Calculated properties

Q: What does RPBE//r2SCAN+rVV10 give for the reaction O-SiHCl2* + H → O-SiCl2* + H2 (hydrogen abstraction by a radical; following O-H* + SiHCl3 → O-SiHCl2* + HCl; the grafted Si is bonded to one O of the surface) on hydroxylated α-cristobalite SiO2(101) (single silanols, 4.9 OH/nm²) (computational cell spanning 1.63 nm^2) (remark: not checked against measurements; no other adsorption site was searched)?
A: The adsorption energy before reaction (negative if bound) is 0.01 eV.

Q: What does RPBE//r2SCAN+rVV10 give for the etch step (*Si)2(*SiF)SiF + HF(g) → (*Si)(*SiF)SiF2 + *SiH (HF breaking the Si-Si back bond; doped with As; As in place of a subsurface Si, two bonds from the site) on Si(100)-2×1 with the dangling bond of every dimer atom saturated by one F (lateral cell size: 1.18 nm²) (remark: not checked against measurements; a state is metallic, and so sensitive to the k-mesh)?
A: The adsorption energy before reaction (negative if bound) is -0.02 eV.

Task: estimate the HSE06-D3(BJ)//r2SCAN+rVV10 result for the reaction SiH2Cl2(g) → SiH2Cl* + Cl* (dissociative adsorption; SiH2Cl goes to the Ge atom and Cl to the Si atom) at two bonded surface atoms (bare Si and bare Ge) on otherwise H-passivated Si(110) surface (1.25 nm² simulation cell) (remark: not checked against measurements).
Answer: adsorption energy before reaction (negative if bound) -0.51 eV and reaction energy (from the separated reactants to the product) -2.24 eV